Simulation summary

When Na on Cd's site in β-CdP2 [P43212] is calculated with r²SCAN, against HSE06's band edges, the acceptor energy level EA measured from the top of the valence band is 0.20 eV, the depth of the defect's deepest level from the nearer band edge is 0.20 eV, the defect PL peak position is 1.88 eV and the defect capture barrier Eb (classical) is 13.70 eV.